First-principles data

## fluorite-type silica, under 8 GPa
non-SCC DFTB (tight binding) results
enthalpy difference with respect to the Pa-3 structure: 1087 meV per atom